First-principles data

r2SCAN+rVV10 with HSE06 band edges run on CsS (101) [Immm] with a GdAlO3 (100) [Pnma] overlayer (remark: 4f levels left out) finished: valence offset (film less substrate) = -1.37 eV, conduction offset (film less substrate) = 2.76 eV
r2SCAN+rVV10 run on Cu (111)/MgCO3 (10−14) (calcite structure) finished: spacing = 2.33 Å
r2SCAN+rVV10 with HSE06 band edges run on PdSe2/WTe2 bilayer (remark: this method failed a lab check: barrier for holes) finished: hole barrier from the lower sheet into the upper = 1.14 eV
r2SCAN+rVV10 run on Ag (100) [Fm-3m]/LaOF (001) [P4/nmm] stack finished: shortest distance across = 2.41 Å, interface dipole = -0.419 eV
a dielectric-dependent hybrid with spin–orbit coupling run on La0.5Bi0.5ScO3/PbZr0.75Ti0.25O3 heterojunction, (001) orientation, at the in-plane lattice constant of CaZrO3 (remark: this method failed a lab check: barrier for electrons) finished: electron barrier from the first layer into the second = -0.893 eV
r2SCAN+rVV10 run on Sn (110) [I41/amd]/BiTi8O7 (010) [Cmmm] stack finished: work of separation = 1.33 J/m², shortest distance across = 2.84 Å, contact potential = 1.39 eV
r2SCAN+rVV10 with HSE06 band edges run on CaFI/WSe2 bilayer (remark: this method failed a lab check: barrier for holes) finished: hole barrier from the lower sheet into the upper = 1.80 eV
r2SCAN+rVV10 run on AuSn (10-11) [P63/mmc]/LiZnP (110) [F-43m] stack finished: shortest distance across = 2.38 Å, interface dipole = 0.941 eV
r2SCAN+rVV10 run on MoO2 (10-1) [P21/c]/Si2N2O (100) [Cmc21] stack finished: shortest distance across = 1.67 Å
r2SCAN+rVV10 run on In (101)/Sc2O3 (110) (bixbyite structure) finished: spacing = 2.31 Å
r2SCAN+rVV10 run on P6422 TaSi2(0001) on P63/mmc MoS2(0001) (remark: this method failed a lab check: work of separation) finished: work of separation = 0.803 J/m²
r2SCAN+rVV10 with HSE06 band edges run on film of Pd3S (001) [Cmcm] on Ge2Sb2Te5 (0001) [P-3m1] (remark: this method failed a lab check: a barrier's change between two metals on one substrate) finished: electron barrier = 0.237 eV, hole barrier = 0.0963 eV